DFT (PBEsol) run on monoclinic Ir2Sn3 (100) (C2/c), 9.9 Å film finished: surface energy = 1.12 J/m2
PET-MAD-S 1.6 (machine-learned potential) run on trigonal In2Se (10-10) (P-3m1), 10.5 Å film finished: surface energy = 0.29 J/m2
HSE12 run on hexagonal Sc3RhGa3Si2 (10-10) (P-62m), 5.7 Å film (remark: doubtful: it includes the strain energy of another functional's geometry) finished: surface energy = 1.53 J/m2
DFT (LDA) run on orthorhombic AgSbSe (010) (Pnma), 10.7 Å film (remark: doubtful: it includes the strain energy of another functional's geometry) finished: surface energy = 0.48 J/m2
DFT (PBEsol) run on orthorhombic La3FeC3 (010) (Cmcm), 10.6 Å film finished: surface energy = 0.96 J/m2
DFT (PBEsol) run on hexagonal Hf4BiAsP2 (11-20) (P-6m2), 7.5 Å film finished: surface energy = 1.75 J/m2
hybrid DFT (HSE06) run on tetragonal V7Si (100) (I4/mmm), 8.4 Å film (remark: doubtful: it includes the strain energy of another functional's geometry) finished: surface energy = 2.68 J/m2
DFT (r2SCAN) run on orthorhombic MgF2 (010) (Pbcn), 8.3 Å film finished: surface energy = 0.90 J/m2
PET-OMAD-S (machine-learned potential) run on tetragonal AgCuSb (100) (I4/mmm), 4.2 Å film finished: surface energy = 0.78 J/m2
hybrid DFT (HSE06) run on tetragonal Ti2CoGa (110) (P4/mmm), 9.8 Å film (remark: doubtful: it includes the strain energy of another functional's geometry) finished: surface energy = 1.81 J/m2
HSEsol run on tetragonal Hf2Sb (001) (I4/mmm), 18.9 Å film (remark: doubtful: it includes the strain energy of another functional's geometry) finished: surface energy = 2.69 J/m2
SCAN+rVV10 run on tetragonal SrAg2Al2 (100) (I4/mmm), 6.5 Å film (remark: doubtful: it includes the strain energy of another functional's geometry) finished: surface energy = 1.06 J/m2
MS-PBEl run on L12 TiAl3 (111), 4.6 Å film (remark: doubtful: it includes the strain energy of another functional's geometry) finished: surface energy = 1.27 J/m2
DFT (r2SCAN) run on tetragonal BaCaZn (110) (P4/nmm), 10.9 Å film finished: surface energy = 0.45 J/m2
r2SCAN+rVV10 run on Cr2Pd2C (R-3m), (10-11) surface, 9.6 Å film (remark: doubtful: it includes the strain energy of another functional's geometry) finished: surface energy = 1.86 J/m2
MS1 run on tetragonal YNpSb2 (110) (P4/mmm), 6.1 Å film finished: surface energy = 0.59 J/m2
MACE-MPA-0 (machine-learned potential) run on TbNiSb2 (P4/nmm), (100) surface, 4.3 Å film finished: surface energy = 0.69 J/m2
DFT (r2SCAN) run on monoclinic PtPdIn (010) (C2/m), 4.1 Å film finished: surface energy = 1.45 J/m2
hybrid DFT (HSE06) run on monoclinic Y2Cu2O5 (100) (C2/m), 11.5 Å film (remark: doubtful: it includes the strain energy of another functional's geometry) finished: surface energy = 0.69 J/m2
optB88-vdW run on PtNi2 (Cmcm), (001) surface, 9.2 Å film (remark: doubtful: it includes the strain energy of another functional's geometry) finished: surface energy = 2.53 J/m2
r2SCAN+rVV10 run on trigonal CoCuSnBi (11-20) (P3m1), 4.1 Å film finished: surface energy = 1.00 J/m2
BEEF-vdW run on hexagonal TaMoN2 (11-20) (P-6m2), 5.7 Å film (remark: doubtful: it includes the strain energy of another functional's geometry) finished: surface energy = 2.43 J/m2
PET-MAD-S 1.6 (machine-learned potential) run on tetragonal Y2Sc2CSb2 (100) (I4/mmm), 11.1 Å film finished: surface energy = 1.15 J/m2
r2SCAN+D3(BJ) run on InAl3As3Sb (Cm), (010) surface, 4.2 Å film (remark: doubtful: it includes the strain energy of another functional's geometry) finished: surface energy = 0.68 J/m2
HISS run on monoclinic Mg2Zn2Se3Te (010) (Cm), 10.4 Å film (remark: doubtful: it includes the strain energy of another functional's geometry) finished: surface energy = 0.42 J/m2
PET-OMat-S (machine-learned potential) run on tetragonal Sc2CuGa2 (100) (P4/mbm), 9.7 Å film finished: surface energy = 1.37 J/m2
hybrid DFT (HSE06) run on monoclinic Sc2In2GaN5 (100) (C2/m), 9.2 Å film (remark: doubtful: it includes the strain energy of another functional's geometry) finished: surface energy = 2.92 J/m2
N12 run on tetragonal Ta8Co (110) (I4/mmm), 20.3 Å film (remark: doubtful: it includes the strain energy of another functional's geometry) finished: surface energy = 2.81 J/m2
EAM (force field) run on tetragonal TaCo3 (100) (I4/mmm), 5.4 Å film finished: surface energy = 2.20 J/m2
r2SCAN+SOC run on orthorhombic Sc2Cu2Sn (100) (Cmmm), 8.3 Å film finished: surface energy = 1.66 J/m2
DFT (LDA) run on tetragonal Sr2Pd (101) (I4/mcm), 10.1 Å film finished: surface energy = 0.72 J/m2
SevenNet-l3i5 (machine-learned potential) run on orthorhombic PdCu5 (100) (Cmmm), 7.3 Å film finished: surface energy = 1.48 J/m2